Simulation summary

According to PBEsol on HSE06 geometries, Pd on Al's site in alpha-Al2O3 (R-3c) (charge -1, spin 1, about C3 symmetry, nucleus: Al with 6 O at 1.79 to 2.01 Å, 3.22 Å from the atom with the most spin, mean of 3 alike) has a quadrupole coupling eQVzz/h of ²⁷Al of -4.84 MHz and a net spin on the atom (in its Voronoi cell) of 0.001 electrons.
At the DFT-HSE06 level, the lithium–vacancy complex (LiAl–VN) in AlN (charge -2, spin 1/2, about Cs symmetry, nucleus: Al with 3 N at 1.92 to 1.96 Å, 2.99 Å from the atom with the most spin, mean of 2 alike) (remark: the sign means little, as η is near 1) shows a quadrupole coupling eQVzz/h of ²⁷Al of -4.88 MHz and a field-gradient asymmetry η of 0.97.